Simulation summary

| formula | case | method | remark | net Mo growth per cycle at 300 °C [atoms/nm²] |
|---|---|---|---|---|
| thermal ALD growth of Mo on the Mo(321) surface by alternating pulses of CpMo(η3-allyl)(CO)2 and N<sub>2</sub>H<sub>4</sub> | doses: 10 Pa for 2 s then 100 Pa for 10 s, with 5 s purges | a mean-field microkinetic model on optB88-vdW//rev-vdW-DF2 (worse than guessing on published processes) | this model missed its lab check; every site acts as a step edge in the model; the precursor already loosens a ligand as it lands; the model has no sink for the precursor's carbon, so any that stays limits growth; saturation is unsure, as dense layers rebuild the surface; no growth of Mo, with solid C favoured; that may be false, as this functional puts deposition too far uphill; not yet steady | 0.031 |